Computed values

DFT-r2SCAN gives Ba2LaRuO6 (P-1) (remark: not the ground state) a frequency of the lowest Γ-point optical mode (negative values denote imaginary frequencies) of 45.69 cm-1.
DFT-r2SCAN predicts that Sr4AsSbBr2 (P2/m, #10) has a frequency of the lowest Γ-point optical mode (negative values denote imaginary frequencies) of 38.14 cm-1.
rVV10 gives TiTe3 (titanium tritelluride) (P21/m, #11) (external pressure of 2 GPa) a frequency of the lowest Γ-point optical mode (negative values denote imaginary frequencies) of 34.67 cm-1.
EAM (force field) predicts that PtPdAl2 (Fm-3m, #225) has a frequency of the lowest Γ-point optical mode (negative values denote imaginary frequencies) of 99.17 cm-1.
DFT-r2SCAN predicts that LaCO3F (P-62m) has a frequency of the lowest Γ-point optical mode (negative values denote imaginary frequencies) of 53.82 cm-1, a ⟨ε_∞⟩ of 3.105, a long-wavelength index of refraction (isotropic average) of 1.762 and an optical birefringence (extraordinary minus ordinary) of 0.123.
N12 predicts that AuBiS2 (R-3m, #166) (under biaxial strain of +1.5% in the (0001) plane, other dimensions fixed) has a frequency of the lowest Γ-point optical mode (negative values denote imaginary frequencies) of 34.05 cm-1, a ⟨ε_∞⟩ of 8.761 and a long-wavelength index of refraction (isotropic average) of 2.960.
PET-OMAD-S (machine-learned potential) predicts that Y3AuAg2 (P-3m1) has a frequency of the lowest Γ-point optical mode (negative values denote imaginary frequencies) of 46.70 cm-1.
DFT-PBEsol gives ZrSi2C3 (Imm2) (+3% uniaxial strain along [010]) a frequency of the lowest Γ-point optical mode (negative values denote imaginary frequencies) of 172.1 cm-1.